Simulation summary

crystal  system  theory  remark  vertical emission energy for recombination of a conduction band electron with the defect in charge state +3 [eV]
m-hafnium(IV) oxide  Br at the O position (Br_O), 3-fold Hf-coordinated O site, mean distance 2.08 Å, total magnetic moment 0 μB for q = +3 and 1 μB for q = +2  r2SCAN  it has rearranged away from the named sites; one charge is never the lowest (negative U); such energies were too low in their lab check  1.64